Calculated properties

At the r²SCAN ΔSCF level, Cl on S's site next to interstitial H in 2H-MoS2 [P63/mmc] (2H polytype, at the measured lattice, charge 0, atom: S with 3 Mo at 2.38 to 2.42 Å, 3.7 Å from the defect) (remark: such values missed their lab check, which had only other elements) shows an E$_{B}$(S 2p) − E$_{B}$(S 2p, perfect crystal) of -0.18 eV, an initial-state S 2p binding-energy shift with respect to the pristine crystal of -0.16 eV and a ΔE$_{B}$(S 2p) due to final-state effects (vs. the pristine host) of -0.02 eV.